Computed values

An O atom (bonded to 3 Ga at 1.84 to 2.00 Å) in amorphous In-Ga oxide (In:Ga = 1:2) (defect-free, quenched sample 8) was studied in r²SCAN with semicore states (remark: such values missed their lab check; a learned potential made the glass), where its ¹⁷O C_Q equals 5.75 MHz.